Calculated properties

Compound & Symmetry & Case & measured & Functional & Remark & Result \\
\hline
CoNi$_{4}$ & #139 & - & - & r²SCAN+rVV10 & - & electronic DOS in a window of about ±0.2 eV centered on the Fermi energy 1.033 states/eV per atom; spin polarization near E$_{F}$ -74.75 %; maximum atom-resolved spin moment 1.966 Bohr magnetons; μ$_{orb}$ of the most magnetic element 0.086 Bohr magnetons \\
zinc-blende MnTe & - & (111) plane strained biaxially by +1.5%, remaining dimensions unchanged & unstrained MnTe (NiAs type, P63/mmc): ordered moment 5 μB (for Mn) & DFT (PBEsol) & - & electronic DOS in a window of about ±0.2 eV centered on the Fermi energy 0.570 states/eV per atom; average v$_{F}$ 1.699 10⁵ m/s; spin polarization near E$_{F}$ -64.20 %; maximum atom-resolved spin moment 4.300 Bohr magnetons; magnetocrystalline anisotropy energy (MAE, easy axis positive) -0.023 meV/atom; magnetocrystalline anisotropy constant K (K > 0 for an easy axis) -0.119 MJ/m³ \\
PtSi$_{3}$Zr & #10 & - & - & r2SCAN meta-GGA & - & electronic DOS in a window of about ±0.2 eV centered on the Fermi energy 0.241 states/eV per atom \\
Co$_{3}$MoW & #9 & - & - & HSE06 hybrid DFT & - & electronic DOS in a window of about ±0.2 eV centered on the Fermi energy 0.632 states/eV per atom \\
PtRh$_{3}$V$_{2}$ & #65 & [010], [001] shear strain component = +3% & - & r2SCAN meta-GGA & - & electronic DOS in a window of about ±0.2 eV centered on the Fermi energy 0.926 states/eV per atom; strain energy 5.107 meV/atom; tangential stress 3.960 GPa \\
ordered Hf$_{0.75}$Ti$_{0.25}$Te$_{2}$ & - & 2D slab & - & rVV10 & - & electronic DOS in a window of about ±0.2 eV centered on the Fermi energy 0.323 states/eV per atom \\
BaCuLaMg$_{2}$ & #123 & - & - & LDA (VWN) & - & electronic DOS in a window of about ±0.2 eV centered on the Fermi energy 1.059 states/eV per atom \\
CoFe$_{5}$Pt$_{4}$ & #65 & using the Fe$_{5}$CoNi$_{4}$ cell parameters & - & r2SCAN meta-GGA & - & electronic DOS in a window of about ±0.2 eV centered on the Fermi energy 0.556 states/eV per atom; spin polarization near E$_{F}$ -36.05 %; maximum atom-resolved spin moment 2.838 Bohr magnetons \\
Cu$_{2}$Li$_{2}$Pd & #166 & - & - & GAM & - & electronic DOS in a window of about ±0.2 eV centered on the Fermi energy 0.272 states/eV per atom \\
Mg4Sb2N & I4/mmm & on the lattice of Mg4Bi2N & - & r2SCAN meta-GGA & - & electronic DOS in a window of about ±0.2 eV centered on the Fermi energy 0.412 states/eV per atom; Voigt–Reuss–Hill shear modulus 23.08 GPa; E$_{Hill}$ 60.60 GPa; C$_{11}$ 80.89 GPa; C$_{12}$ 50.53 GPa; C$_{13}$ 33.90 GPa \\
Al$_{2}$C$_{2}$Cr$_{3}$Nb & #156 & - & - & DFT (PBEsol) & doubtful: the average over energy may be far from the value at the Fermi level itself, and can even change the other way & electronic DOS in a window of about ±0.2 eV centered on the Fermi energy 0.720 states/eV per atom \\
Zn4Sb2S & I4/mmm & - & - & DFT (PBEsol) & - & electronic DOS in a window of about ±0.2 eV centered on the Fermi energy 0.383 states/eV per atom \\
rock-salt HgTe & - & pressurized to 4 GPa & - & TASK & - & electronic DOS in a window of about ±0.2 eV centered on the Fermi energy 0.513 states/eV per atom; average v$_{F}$ 8.646 10⁵ m/s \\
PtIrNi & P3m1 & - & - & r²SCAN+rVV10 & - & electronic DOS in a window of about ±0.2 eV centered on the Fermi energy 1.275 states/eV per atom; spin polarization near E$_{F}$ -31.58 %; maximum atom-resolved spin moment 0.981 Bohr magnetons \\
Mn4N & Pm-3m & +1.5% biaxial strain in the (110) plane & unstrained Mn4N (perovskite type, Pm-3m): ordered moment 3.85 μB (for Mn, Mn(e) site, antiparallel to Mn(f)) & MS1 & - & electronic DOS in a window of about ±0.2 eV centered on the Fermi energy 0.913 states/eV per atom; spin polarization near E$_{F}$ 47.09 %; maximum atom-resolved spin moment 3.012 Bohr magnetons \\
Hf$_{2}$S & #194 & -2.4% uniaxial deformation along [1-100], cell otherwise fixed & - & AM05 & doubtful & electronic DOS in a window of about ±0.2 eV centered on the Fermi energy 0.482 states/eV per atom \\
CuNi$_{2}$Sn & #123 & - & - & DFT-LDA & - & electronic DOS in a window of about ±0.2 eV centered on the Fermi energy 0.533 states/eV per atom; average v$_{F}$ 4.745 10⁵ m/s \\
AlNi$_{4}$Pt$_{3}$ & #25 & - & - & MGGAC & - & electronic DOS in a window of about ±0.2 eV centered on the Fermi energy 0.695 states/eV per atom; spin polarization near E$_{F}$ -53.94 %; maximum atom-resolved spin moment 0.937 Bohr magnetons \\
Ni2B & I4/mcm & +1% uniaxial strain along [001] & - & mBEEF & - & electronic DOS in a window of about ±0.2 eV centered on the Fermi energy 0.557 states/eV per atom \\
CaPt$_{3}$Y$_{2}$ & #123 & - & - & r2SCAN meta-GGA & - & electronic DOS in a window of about ±0.2 eV centered on the Fermi energy 0.453 states/eV per atom \\
B$_{2}$Co$_{2}$LaO$_{3}$Y$_{2}$ & #139 & - & - & r²SCAN+rVV10 & - & electronic DOS in a window of about ±0.2 eV centered on the Fermi energy 0.287 states/eV per atom \\
HfPd7 & Fm-3m & - & - & HSEsol & - & electronic DOS in a window of about ±0.2 eV centered on the Fermi energy 0.365 states/eV per atom \\
MgPd$_{2}$Zr & #65 & - & - & revTPSS & - & electronic DOS in a window of about ±0.2 eV centered on the Fermi energy 0.655 states/eV per atom \\
F$_{4}$Nb & #139 & - & - & r²SCAN+D3(BJ) & doubtful: the average over energy may be far from the value at the Fermi level itself, and can even change the other way & electronic DOS in a window of about ±0.2 eV centered on the Fermi energy 0.422 states/eV per atom \\
SiTi & #65 & ε_[001] = +1%, uniaxial & - & SG4 & - & electronic DOS in a window of about ±0.2 eV centered on the Fermi energy 0.534 states/eV per atom; average v$_{F}$ 4.367 10⁵ m/s; strain energy 0.777 meV/atom; uniaxial normal stress (compression negative) 1.823 GPa \\
Ge$_{2}$NiPd$_{2}$Ti & #115 & using the ZrPd$_{2}$NiGe$_{2}$ cell parameters & - & AM05 & - & electronic DOS in a window of about ±0.2 eV centered on the Fermi energy 1.117 states/eV per atom \\
Al$_{5}$IrNi$_{3}$Pt & #99 & - & - & HSE06 hybrid DFT & - & electronic DOS in a window of about ±0.2 eV centered on the Fermi energy 0.235 states/eV per atom \\
V7Mo & P4/mmm & - & - & r²SCAN+SOC & - & electronic DOS in a window of about ±0.2 eV centered on the Fermi energy 1.495 states/eV per atom \\
Ir$_{5}$Ni & #65 & - & - & HSE06 hybrid DFT & - & electronic DOS in a window of about ±0.2 eV centered on the Fermi energy 0.922 states/eV per atom \\
Al$_{5}$Ni$_{4}$Ti & #123 & +1% (001) biaxial strain & - & TPSS & - & electronic DOS in a window of about ±0.2 eV centered on the Fermi energy 0.496 states/eV per atom; strain energy 1.463 meV/atom; average in-plane normal stress (+ tensile, − compressive) 2.016 GPa \\
Fe4Ti3Si & Im-3m & at 5 GPa & - & mBEEF & - & electronic DOS in a window of about ±0.2 eV centered on the Fermi energy 0.095 states/eV per atom \\
In$_{2}$Lu$_{6}$O & #225 & +2% (001) biaxial strain & - & r²SCAN-L & - & electronic DOS in a window of about ±0.2 eV centered on the Fermi energy 0.935 states/eV per atom \\